First-principles data

| Formula | System | Theory | net spin magnetization summed over all C sites [electrons] | net spin magnetization summed over all Cl sites [electrons] | net spin magnetization summed over all N sites [electrons] | net spin magnetization summed over all Si sites [electrons] |
|---|---|---|---|---|---|---|
| 4H-silicon carbide | Cl incorporated on the C sublattice paired with N incorporated on the C sublattice, 4H polytype, charge +1, spin 1/2, on the hexagonal site of C and the hexagonal site of C, about C1 symmetry | PBEsol on HSE06 geometries | 0.29 | 0.02 | 0.00 | 0.69 |